{"compound": "CF3CHO adsorbed on Rh(100)", "method": "rev-vdW-DF2", "maximum C-F bond length within the adsorbate [angstrom]": 1.36}